optB86b-vdW on r²SCAN geometries gives substitutional In on the Sc site (In(Sc)) in Al3Sc (scandium trialuminide) (Pm-3m) (chemical potentials bounded by the elemental phases or spontaneous vacancy formation, competing compounds not considered) (remark: not checked against measurements) a dissolution energy of In from bulk In (Al-rich) of 1.61 eV and a dissolution energy of In from bulk In (Sc-rich) of 3.53 eV.

DFT-r2SCAN gives Co on C's site in V2AlC (P63/mmc) (remark: not checked against measurements) a heat of solution of cobalt (references: bulk Co, diamond-phase carbon) of 4.76 eV.

PBEsol on r²SCAN geometries gives substitutional Ti on the Mo site (Ti(Mo)) in MoN (molybdenum mononitride) (Pnma) (remark: not checked against measurements; the perfect host can distort, which makes this less sure) a heat of solution of titanium (references: bulk Ti and bulk Mo) of -2.41 eV.

DFT-r2SCAN gives the V_Al–F complex in AuAl2 (purple gold) (Fm-3m) (F coordinated by 1 Al, vacancy formation energy included, F from HF releasing H2, removed Al referenced to elemental Al) (remark: not checked against measurements) a heat of solution without zero-point correction of 1.93 eV.